1. Cu4Al9Sb3O22F2 [P-1], no spin: r2SCAN+rVV10 formation enthalpy -2.4 eV per atom